Calculated properties

- NH4La(SO4)2 [P21/m]: r2SCAN meta-GGA ΔEf -1.67 eV atom⁻¹
- Hf₄AsSe₃ [P6̄m2, no. 187]: r²SCAN with the coupling to phonons γ (r2SCAN) 10.97 mJ/(mol K²)
- RbNbS₃ (rubidium niobium sulfide) [Cmc2₁, no. 36]: r²SCAN+rVV10 mean effective mass m* of the heavier charge carrier 1.58 m_e
- Hf₃Mo₃BeAs₂ (hafnium molybdenum beryllium arsenide) [P6̄2m, no. 189]: DFT (PBEsol) mass density 11.39 g/cc, N(EF) 1.01 per eV per atom
- InF [Pbcm]: r2SCAN meta-GGA magnetic moment 0.00 μB per atom
- ScRhSi (scandium rhodium silicide) [Pnma, no. 62]: r²SCAN+rVV10 mass density 6.17 g/cc, energy above the lowest-energy combination of other phases -77 meV/atom, crystal binding energy relative to isolated atoms 6.13 eV atom⁻¹, N(EF) 0.34 per eV per atom
- LaTh₂ intermetallic [Immm, no. 71]: r2SCAN meta-GGA mass density 10.10 g/cc, energy above the lowest-energy combination of other phases 45 meV/atom, crystal binding energy relative to isolated atoms 5.23 eV atom⁻¹, N(EF) 1.36 per eV per atom
- Ta₃SeI₄Br₃ [P3m1, no. 156]: r²SCAN+rVV10 ΔEf -0.81 eV atom⁻¹